Calculated properties

ZnAg$_{6}$ (C2/m) by HISS -> density of states within about 0.2 eV of the Fermi level 0.238 states/eV per atom
Y$_{2}$S$_{2}$Te (P$\bar{3}$m1) by optB88-vdW -> volume 26 Å³/atom
Ga$_{2}$Zn$_{3}$ (P$\bar{3}$m1) by MS-B86bl -> formation energy 0.1 eV/atom
ScCuSi (Cmcm) by BEEF-vdW -> calculated band gap 0.0 eV
SnCuLiMgS$_{4}$ (I$\bar{4}$), +2% biaxial strain in the (001) plane by RS-DDH+SOC -> calculated band gap 2.4 eV
Bi2AsN (P4/mmm) by DFT-PBEsol -> lowest optical phonon at the zone centre (negative if imaginary) -253.8 cm⁻¹
YSc$_{5}$O$_{9}$ (P3m1) by DD-r2SCANH -> calculated band gap 5.7 eV
Zr2NbN (P63/mmc) by r2SCAN+D3(BJ)-ATM -> density of states within about 0.2 eV of the Fermi level 0.837 states/eV per atom
Hf2SnS3Se3 (R3), on the lattice of Hf2TiS3Se3 by DFT-HSE06 -> calculated smallest direct gap 1.515 eV
Mg$_{3}$Be$_{3}$S$_{5}$Te (P3m1) by MACE-MPA-0 (machine-learned potential) -> shear modulus (Hill average) 24.96 GPa, Young's modulus (Hill average) 66.21 GPa, elastic constant C11 97.81 GPa, elastic constant C12 45.34 GPa, elastic constant C13 37.96 GPa, elastic constant C33 138.7 GPa
PbCa$_{2}$Se$_{3}$ (P$\bar{3}$m1) by DFT-r2SCAN -> density 5.286 g/cm³, mean distance to the nearest neighbour 2.997 Å, lattice constant a 4.253 Å, lattice constant c 10.52 Å, mean distance from the Pb site to its 6 nearest neighbours 3.088 Å
Sn$_{7}$C (P$\bar{4}$3m) by PET-MAD-S 1.6 (machine-learned potential) (remark: without LO-TO splitting) -> highest zone-center phonon 443 cm-1
CuGaSiO4 (#74) by DFT-PBEsol -> volume 10 Å³/atom
Be2Sn2P3As (C2), -1.2% biaxial strain in the (001) plane by DFT-r2SCAN -> lattice constant a 12.09 Å, lattice constant b 5.393 Å, lattice constant c 5.491 Å, density 4.371 g/cm³, mean distance to the nearest neighbour 2.271 Å, shortest distance from As to its first shell of neighbours 2.270 Å
Al$_{2}$In$_{3}$NAs$_{4}$ (R3m) by PET-MAD-S 1.6 (machine-learned potential) -> volume 23 Å³/atom
MgHgS2 (P3m1), +0.75% uniaxial strain along [1-100] by PET-OMAD-S (machine-learned potential) -> lowest optical phonon at the zone centre (negative if imaginary) 20.80 cm⁻¹